First-principles data

Q: What does PBEsol+DMFT give for a sheet of CdCl2-type CoCl2 in R-3m (2 layers)?
A: The largest lasting magnetic moment of any d shell in the paramagnetic regime is 2.876 Bohr magnetons and the largest equal-time local magnetic moment of any d shell is 2.898 Bohr magnetons.

Q: What does PET-OMat-S (machine-learned potential) give for orthorhombic Al₅Pd₆ in Immm, No. 71?
A: The mean atomic volume is 15.2 A^3/atom.

Q: What does DFT-PBEsol give for the (110) surface of half-Heusler ZrPdGe in F-43m (4.3 Å film)?
A: The ionisation energy is 4.05 eV.

Q: What does hybrid DFT (HSE06) give for the (11-20) face of rhombohedral AgAu₆Sn₈ in R-3, No. 148 (8.1 Å film)?
A: The WF is 4.31 eV.